Computed values

Within r2SCAN+rVV10, a random solid solution of CdSnₓSi₁₋ₓP₂ (x = 0.633) (I4̄2d) is found to have a volume of 23.6 Å^3/atom.
A random alloy of Cd0.5Mn0.5Se (F-43m) was studied in r2SCAN+rVV10, where its volume equals 26.5 Å^3/atom.